First-principles data

1. CH₃NHCHCH₂ on Rh(111): rev-vdW-DF2 shortest adsorbate-to-substrate C–Rh bond distance 2.14 angstrom, shortest adsorbate-to-substrate N–Rh bond distance 2.14 angstrom, internal C-C bond length of the adsorbate 1.42 angstrom, max. C-N bond length (adsorbate) 1.48 angstrom